First-principles data

According to LAK on r²SCAN geometries, an In atom (bonded to 5 O at 2.08 to 2.24 Å) in a-InGaZnO4 obtained at a quenching rate of 270 K ps⁻¹ (undefected host, quenched structure no. 8) (remark: such values missed their lab check, which had only other elements; a learned potential made the glass) has a ¹¹⁵In NQCC (C_Q) of 232 MHz.